DFT results

DFT (PBEsol) run on WCoSi4 (P4/mmm) finished: formation energy = -0.29 eV per atom
HSE06@PBE run on Bi3SbSeTe5 (Cm), +2% biaxial strain in the (100) plane, other dimensions held finished: calculated smallest direct gap = 0.419 eV
DFT (PBEsol) run on ScSi2TaO8 (I-4m2) finished: lattice constant a = 6.489 Å, lattice constant c = 5.916 Å, density = 5.467 g/cm³, mean distance to the nearest neighbour = 1.704 Å, shortest distance from Si to its first shell of neighbours = 1.631 Å, longest distance from Si to its first shell of neighbours = 1.632 Å
DFT-LDA run on MoTeSe (P3m1) (remark: doubtful: it includes the strain energy of another functional's geometry) finished: formation energy = -0.27 eV per atom
DFT-LDA run on CeO2 (I4_1/amd) finished: static dielectric constant = 19.7; vs expt.: CeO2 (cubic, Fm-3m): static permittivity 26
DFT (r2SCAN) run on Ga2ScInO6 (R3), (0001) biaxial strain, ε = -2% finished: energy relative to the unstrained cell = 11.63 meV/atom, mean in-plane stress, positive in tension = -8.666 GPa
DFT (PBE) run on Pb2ZrTiO6 (P4mm), (001) biaxial strain, ε = -2.4% finished: calculated smallest direct gap = 2.455 eV
DFT-LDA run on fluorite-type NiSi2, (001) biaxial strain, ε = +1.2% finished: calculated band gap = 0.00 eV
PET-OMAD-S (machine-learned potential) run on CaSc2Si2 (P4mm) finished: shear modulus (Hill average) = 9.80 GPa, Young's modulus (Hill average) = 27.10 GPa, elastic constant C11 = 85.41 GPa, elastic constant C12 = 2.28 GPa, elastic constant C13 = 33.17 GPa, elastic constant C33 = 41.66 GPa
DFT (r2SCAN) run on Ga8P3As3Sb2 (Pm), +1.8% shear strain between [001] and [010] finished: calculated smallest direct gap = 0.468 eV
DFT (PBEsol) run on zincblende GeC, (001) biaxial strain, ε = +2% (remark: without LO-TO splitting) finished: highest zone-center phonon = 642 cm⁻¹
rev-vdW-DF2 run on Sn2Ge2SSe2Te (Pm), 1.5 GPa (remark: doubtful: the gap is so narrow that the bands may be inverted) finished: hole mass (harmonic mean over directions) = 0.426 m_e